First-principles data

compound	case	method	remark	frozen-atom removal energy (to take neutral HfF2 far away with every atom frozen) [eV]
amorphous HfO2 with 6.7 OH per nm², then modified (OH replaced by F: 3.3 per nm²)	recoil ejection of HfF2 from the surface, kick along the outward normal to the group HfF2 as a whole with ligands that it shared with its neighbours, which has 4 Hf-O and 1 F-Hf bonds to the surface and whose Hf lies 1.91 Å below the highest atom, 1.19 nm² cell at 0 K	r2SCAN	not checked against measurements; a learned potential made the glass	16.77